Computed values

NaIr<sub>5</sub>Zn<sub>2</sub>Al<sub>2</sub>As (space group I4/mmm) was studied in DFT-r2SCAN, where its crystal elongation from the Wulff construction equals 1, its Wulff shape flatness equals 6.28, its percentage of total facet area from the dominant form in the equilibrium morphology equals 77 %, its ⟨γ⟩_Wulff equals 0.62 J m-2, its energy of formation for a particle 5 nanometres in size equals -0.461 eV per atom and its sphericity of the Wulff shape equals 0.55.
In2SeS2 (space group R3m) was studied in evGW0 from r2SCAN, where its minimum vertical QP gap in eigenvalue-only self-consistent GW with fixed W (evGW0) equals 1.64 eV.
Ti25Mo5N29 (space group P4/m) was studied in DFT-r2SCAN, where its E<sub>f</sub> equals -1.70 eV per atom.
Be<sub>4</sub>PTe<sub>2</sub>I (space group I-42m) was studied in r2SCAN+rVV10, where its V/N equals 21.1 Å3/atom.